First-principles data

Q: What does r²SCAN+rVV10 give for the band of the Hf-O stretch of OH bonded to Hf and La (one mode per cell) at the reacting site after the step O-H* + O-HfCl3* → (O)2HfCl2* + HCl (earlier: HfCl4 binds at O-H and loses Cl as HCl) on hydroxylated hexagonal La2O3(0001), with 10.0 OH per nm² (1.2 nm² cell) (remark: one of several forms of this termination; the product may have lower forms)?
A: The mean internuclear distance r of the bonds taking part in the stretch is 2.079 Å, the axial component of the bond's Cartesian interatomic force constant is 9.2 eV/Å² and the fraction of the band's vibrational character from the assigned motion is 42 %.

Q: What does LAK + Landauer transport give for Zn at the Σ3 (110) twist grain boundary in bcc Mo (substituting for Mo, 1.19 solute atoms per nm²) (remark: the same calculation in r2SCAN missed its lab check on pure metals' clean boundaries; may not be converged)?
A: The added area-specific resistance vs. the undoped boundary is 0.111 fΩ m², the specific resistance is 0.902 fΩ m², the electron reflection coefficient R (mean) is 50.1 % and the G/A (Landauer) is 0.5550 ×10¹⁵ S/m².

Q: What does r²SCAN ΔSCF on r²SCAN+rVV10 geometries give for an O atom (in C4FeO4; bonded to C; 2.7 Å above the adsorbate-free surface's top heavy atom; one of 2 alike) of the adsorbed product of the step Fe(CO)5 → Fe(CO)4* + CO on hydroxylated (0001) surface of α-Al<sub>2</sub>O<sub>3</sub> with a bridging OH density of 15.3 nm⁻² (surface concentration Γ = 0.73 nm⁻²) (remark: not checked against measurements; the product may have lower forms; less sure, as electrons probably drifted into a level that the hole pulls down)?
A: The O 1s chemical shift referenced to gas-phase Fe(CO)<sub>5</sub>, mean of 5 O bonded to C is -2.13 eV and the ΔE<sub>FS</sub>(O 1s) relative to the mean over 5 O atoms bonded to C in gaseous Fe(CO)<sub>5</sub> is -0.93 eV.

Task: estimate the LC-ωPBE-D3(BJ)/SMD//B3LYP-D4 result for the aqueous reaction of HF with Si(NH<sub>2</sub>)<sub>2</sub>(OH)–NHSiH<sub>3</sub> (a molecular model of silicon nitride) to cleave the Si–N linkage (no extra explicit H2O, [etchant] = 1 M, associative mechanism) (remark: this method missed its lab check).
Answer: G(reactant complex) − G(separated reactants) at 25 °C -15.4 kJ mol⁻¹, first transition-state free energy referenced to the reactants at infinite separation (silicon–fluorine bond formation, 25 °C) 10.2 kJ mol⁻¹, relative Gibbs energy of intermediate 1 (adduct, 25 °C, separated reactants = 0) -73.5 kJ mol⁻¹, free energy of the hydrogen-transfer transition state TS2 with respect to the isolated reactants at 25 °C 40.4 kJ mol⁻¹, Gibbs free energy of the second intermediate (adduct) relative to the separated reactants at 25 °C -7.4 kJ mol⁻¹ and ΔG‡ for Si-N bond cleavage via TS3 measured from the separated reactants at 25 °C 1.1 kJ mol⁻¹

Q: What does PBEsol on r²SCAN geometries give for the point defect Hf<sub>Ti</sub> in titanium(IV) carbide (#225) (rich limits from the elemental reference phases or the onset of spontaneous vacancy formation, neglecting secondary compound phases) (remark: not checked against measurements)?
A: The defect formation energy of dissolved Hf, Ti-rich chemical potentials, bulk Hf reference is -0.87 eV and the defect formation energy of dissolved Hf, C-rich chemical potentials, bulk Hf reference is -1.54 eV.

Q: What does GGA-PBEsol give for the band of the O-H stretch of hydrogen-bonded OH bonded to Hf and Si (one mode per cell) at the reacting site before the step O-HfCl3* + MeNH2 → O-HfCl2(NHMe)* + HCl (earlier: HfCl4 binds at O-H and loses Cl as HCl) on α-cristobalite SiO2(101) with 4.9 single silanols per nm² (1.6 nm² cell) (remark: not checked against measurements; rough, from few k-points)?
A: The I<sub>IR</sub> per cell (in-plane, x + y) is 870 km/mol.

Q: What does LDA give for ZrO<sub>2</sub>:Lu (Pca2₁, 6.25% cation-site substitution, 1.56% of O sites vacant for charge balance) (-2% biaxially strained (001) film, disorder represented by a single Zr<sub>30</sub>Lu<sub>2</sub>O<sub>63</sub> SQS, concerted polarization flip, polar and spacer layers exchanging roles) (remark: not checked against measurements)?
A: The ferroelectric switching barrier is 31.2 meV per formula unit, the relative energy of the reversed state (initial state = 0, dopants not redistributed) is 19.7 meV per formula unit and the c-axis spontaneous polarization, half the polarization change on switching is 54.9 μC/cm².

Task: estimate the r²SCAN on HSE06 geometries result for the F<sub>C</sub>–P<sub>C</sub> pair in 4H-carborundum (#186) (4H polytype, charge +1, spin 1/2, on the quasi-cubic site of C and the quasi-cubic site of C, about C1 symmetry, nucleus: Si with 2 C at 1.86 to 1.89 Å, 1 P at 2.24 Å and 1 Si at 2.48 Å, 3.19 Å from the atom with the most spin).
Answer: net unpaired spin inside the atomic Voronoi polyhedron 0.075 electrons

Task: estimate the r²SCAN+rVV10 result for an α-In<sub>2</sub>Se<sub>3</sub>-type monolayer of Al<sub>2</sub>S<sub>2</sub>Se (S-Al-Se-Al-S from the bottom) (coherent polarization switching at fixed lattice, from fourfold-coordinated metal at the bottom and sixfold at the top, s = path length over all atoms) (remark: not checked against measurements).
Answer: energy relative to the initial state at s = 0.28 Å 8.4 meV per 5-atom cell, energy relative to the initial state at s = 0.56 Å 27.6 meV per 5-atom cell, energy relative to the initial state at s = 0.86 Å 52.3 meV per 5-atom cell, energy relative to the initial state at s = 1.15 Å 73.1 meV per 5-atom cell, energy relative to the initial state at s = 1.42 Å 80.3 meV per 5-atom cell and energy relative to the initial state at s = 1.76 Å 70.2 meV per 5-atom cell

Task: estimate the PBEsol ΔSCF on r²SCAN+rVV10 geometries result for a surface O atom (bonded to 2 H and Hf; donating an H bond to O; 3.0 Å below the adsorbate-free surface's top heavy atom) beside reacted SiBr4 (split into Br3Si (on O) and Br (on Hf)) on a-HfO<sub>2</sub> functionalized with OH at 6.7 groups/nm² (surface concentration Γ = 0.84 nm⁻²) (remark: its lab check passed, but had no case like this; one small patch, and a learned potential made the glass; other products may be lower).
Answer: O 1s core ionization energy (relative to the vacuum level of the surface with no adsorbate, calibrated using one experimental peak) 537.24 eV and O 1s chemical shift referenced to the substrate's own O 1s line 2.73 eV

Task: estimate the rev-vdW-DF2 result for the reaction CoCp(CO)2* → CoCp(CO)* + CO* on Co/Si-terminated CoSi(100) precovered with 15.4 H per nm² (1.56 nm² surface supercell) (remark: the barrier may be too high, as the path starts above the reactants' lowest state).
Answer: Co-C separation at the saddle point for the dissociating bond 2.46 Å, magnitude of the imaginary vibrational wavenumber at the saddle point, slab kept rigid 44 cm-1, transition-state net Bader charge of the adsorbate -0.47 e and zero-point energy correction to the forward activation energy -0.07 eV

Task: estimate the GGA-PBEsol result for the Mn_3 cluster on the clean wurtzite ZnO(10-10) surface (lowest-lying isomer found, unreacted with the support) (remark: the same calculation in r2SCAN+rVV10 missed its lab check; the intact adatom is only metastable; rests on an intact structure that is metastable against reacting with the surface).
Answer: binding energy per atom relative to isolated adatoms (positive = bound) 0.10 eV and adatom detachment energy (one atom, final state an isolated adatom) -0.29 eV

Task: estimate the TASK on r²SCAN geometries result for 4H-SiC (P63mc) with Pb on 1.56% of the C sites (7.6×10²⁰ cm⁻³) (periodic array of neutral dopants, site beside 4 Si (hexagonal), at the undoped r2SCAN lattice, site symmetry 3m, no spin-orbit coupling) (remark: the same calculation in HSE06 missed its lab check; another form is close in energy, and other methods may prefer it; other states lie between the host-like edges).
Answer: calculated doped-minus-undoped band gap difference using the host-like band edges 0.100 eV

Task: estimate the r²SCAN on HSE06 geometries result for the Sn<sub>Ga</sub>–Zn<sub>Ga</sub> pair in indium gallium zinc oxide (#10) (Ga and Zn ordered in rows, charge +1, spin 1/2, about C1 symmetry, nucleus: O with 1 Ga at 1.94 Å and 2 Zn at 2.06 to 2.11 Å, with the most spin).
Answer: ¹⁷O quadrupole coupling constant -6.69 MHz and net unpaired spin inside the atomic Voronoi polyhedron 0.546 electrons

Q: What does HSE06 on r²SCAN geometries give for a Ga atom (neighbours O at 1.80, 1.83, 1.86 and 1.87 Å; nearest metal Zn at 3.13 Å; 2.27 Å from the defect) at interstitial H (charge +1; as a hydroxyl; nearest metals Ga at 2.3 Å, In at 2.6 Å, In at 2.8 Å, Ga at 3.1 Å and In at 3.2 Å) in a-InGaZnO (In:Ga:Zn = 2:1:1) (remark: such values missed their lab check; a learned potential made the glass; includes a lasting rearrangement of the glass)?
A: The gallium-71 quadrupolar coupling C_Q is 15.6 MHz and the EFG tensor asymmetry is 0.05.

Task: estimate the r²SCAN molecular dynamics result for one impact of a neutral 50 eV Ar atom on monolayer of WSe2 (incident along the normal, on a line that passes 1.12 Å from Se at the top and 1.16 Å from W 1.7 Å below the top, slab at 0 K) (remark: one trajectory, not a mean).
Answer: largest depth attained by Ar along the inward normal from the uppermost host atom (negative above it) 1.16 Å, r<sub>min</sub>(projectile–Se) over the trajectory 1.56 Å, r<sub>min</sub>(projectile–W) over the trajectory 1.90 Å, maximum E<sub>recoil</sub> over all Se atoms of the slab 10.79 eV and maximum E<sub>recoil</sub> over all W atoms of the slab 5.56 eV